DFT results

orthorhombic AlInS2 (space group Ima2), (010) facet, 9.0 Å film | PET-MAD-S 1.6 (machine-learned potential) | surface energy γ: 0.28 J/m²
SnSiGe2 (space group P3m1), Bi substituting for Sn (site 1 of 4), 1 in 12 | DFT (r2SCAN) | calculated HOMO-LUMO energy gap ΔE_HL: 0.000 eV
Mg2Zn5Te7 (space group Imm2), neutral Mg vacancy, 28-atom cell | r2SCAN+D3(BJ)-ATM (remark: doubtful) | net spin magnetic moment per cell: 0.148 μB | highest spin magnetic moment among all atomic sites: 0.050 μB
monoclinic Al7Cu2Y2La (space group C2/m), neutral La-on-Al antisite (6-fold site), 36-atom cell, from the pure elements | DFT (r2SCAN) | formation enthalpy: 3.27 eV
tetragonal RhV (space group P4/mmm), In on the Rh site, 1 in 16 | r2SCAN+D3(BJ) | electronic density of states near the Fermi level (within about 0.4 eV): 0.914 states/eV per atom
orthorhombic Bi3Sb5O4S8 (space group Imm2) | r2SCAN+D3(BJ) (remark: doubtful: the gap is so narrow that the bands may be inverted) | harmonic average of the effective mass of holes over crystal directions: 0.090 m₀
monoclinic Al7Ag2CaSr2 (space group C2/m), neutral Sr-site vacancy, 36-atom cell, from the pure elements | DFT-PBEsol | formation enthalpy: 2.16 eV
monoclinic AlGa4N3P2 (space group C2), Si on the Ga site (4-fold site), 1 in 12 | DFT (r2SCAN) | lattice constant a: 10.82 angstrom | cell length b: 4.873 angstrom | c lattice constant: 7.641 angstrom | mean distance between the dopant and its 2 nearest neighbours: 1.792 angstrom | relative change in volume per atom: -0.686 %
orthorhombic KCs3Cl4 (space group Cmmm) | DSH | calculated width of the largest electronic gap close to E_F: 8.548 eV | calculated HOMO-LUMO energy gap ΔE_HL: 8.548 eV
rhombohedral GaAgMgBa (space group R3m), (11-20) facet, 7.0 Å film | hybrid DFT (HSE06) (remark: doubtful: it includes the strain energy of another functional's geometry) | surface energy γ: 0.64 J/m²
Pd5SnTe2 (space group I4/mmm), sheet, 2 layers | HSE06+D3(BJ) | calculated electronic band gap: 0.00 eV
tetragonal Ga4Pd3PtSr2 (space group P-4m2), Pb on the Ga site (site 1 of 3), 1 in 16 | v2-sregTM | electronic density of states near the Fermi level (within about 0.4 eV): 0.507 states/eV per atom
rhombohedral Al2Ga2NP3 (space group R3m), neutral Al-on-P antisite (next to 3 Al and 1 Ga), 32-atom cell | DFT (r2SCAN) | average outward displacement of the defect's nearest neighbors: 0.138 angstrom | largest displacement of a host atom: 0.176 angstrom
trigonal Mn2GeI6 (space group P-31m), neutral Mn-on-I antisite, 27-atom cell | r2SCAN+rVV10 (remark: not the ground state) | net spin magnetic moment per cell: 32 μB | highest spin magnetic moment among all atomic sites: 4.611 μB
monoclinic Mo3WSe7Te (space group Pm), neutral Mo-site vacancy (next to 6 Se), 24-atom cell | r2SCAN+D3(BJ) | calculated HOMO-LUMO energy gap ΔE_HL: 0.000 eV
tetragonal Sn4AlAg3Sr2 (space group P-4m2), neutral Ag-site vacancy (5-fold site), 30-atom cell, from the pure elements | DFT-PBEsol | formation enthalpy: 0.55 eV
tetragonal Co5MnTi4 (space group P4/mmm), (110) facet, 4.2 Å film | DFT (r2SCAN) (remark: doubtful) | WF: 4.19 eV
trigonal Cd3Mg3S2Se4 (space group P3m1), neutral native Se interstitial, 36-atom cell, from the pure elements | DFT-PBEsol | formation enthalpy: 1.36 eV
rhombohedral BiHgAs (space group R3m), (11-20) facet, 4.0 Å film | PET-OMAD-S (machine-learned potential) | surface energy γ: 0.32 J/m²
tetragonal ZnTi2Zr3 (space group P4/mmm), (110) facet, 4.3 Å film | DFT-PBEsol | surface energy γ: 1.55 J/m²
LaSn, (001) film, about 13 Å thick, with Eu for the outermost La | HSEsol | WF: 3.42 eV
cubic Pd6AgYO8 (space group Pm-3), neutral native O interstitial, 32-atom cell, from the pure elements | vdW-DF-cx (remark: doubtful: it includes the strain energy of another functional's geometry) | formation enthalpy: 2.06 eV
trigonal CuNiRu (space group P3m1), Ag on the Ru site, 1 in 9 | r2SCAN-L | electronic density of states near the Fermi level (within about 0.4 eV): 1.173 states/eV per atom
TaNbN2 (space group P-3m1), neutral Nb vacancy, 36-atom cell | optB88-vdW | electronic density of states near the Fermi level (within about 0.4 eV): 0.340 states/eV per atom